Computed values

| formula | system | functional | remark | energy of the initial state relative to the neutral dangling bond alone and H2S in the gas [eV] | energy of the transition state relative to the neutral dangling bond alone and H2S in the gas [eV] |
|---|---|---|---|---|---|
| threefold-coordinated Ga with a dangling bond, bonded to two As and one O, near the interface of Al₂O₃ on the cation-terminated In₀.₅Ga₀.₅As(001) surface | 0.5 Å into the In0.5Ga0.5As from interface 2, the lower cation-terminated (001) face of In0.5Ga0.5As against Al2O3, total charge 0, reaction: Ga• + H2S → Ga-SH + H | r2SCAN+rVV10 | one path at one site in one model; the released atom ends up bonded, not free; not checked against measurements | -0.56 | 0.34 |